First-principles data

Hf16Ni31AgAl16 [I-43m] was studied in r2SCAN, where its formation energy equals -0.61 eV/atom. Sc3InHfN5 [R3m] was studied in r2SCAN, where its formation energy equals -1.69 eV/atom. Within r²SCAN+U, Hf2TiO6 [Pbcn] is found to have a formation energy of -3.68 eV/atom. Li3AgMgBeAl4Se2S8 [P1] was studied in r²SCANh, where its formation energy equals -1.32 eV/atom. Within r2SCAN, hexagonal zirconium monoxide [P-62m] is found to have a formation energy of -2.90 eV/atom. Sc4V2O11 [P-1] was studied in r²SCAN+U, where its formation energy equals -3.30 eV/atom. Within r2SCAN, MgBe3Te4 [I-42m] is found to have a formation energy of -0.56 eV/atom. Within PBEsol, TlCa2NbO6 [P21/c] is found to have a formation energy of -2.45 eV/atom. W3MoC4 [P-6m2] was studied in PBEsol, where its formation energy equals -0.23 eV/atom. Within r²SCAN+rVV10, Rb8Hg4InSn2VTe16 [P-42m] is found to have a formation energy of -0.70 eV/atom. Rb2MgZnF6 [P4/mmm] was studied in r2SCAN, where its formation energy equals -3.18 eV/atom. KLi2Sr4Si2Cl3 [R-3m] was studied in HSEsol, where its formation energy equals -1.26 eV/atom.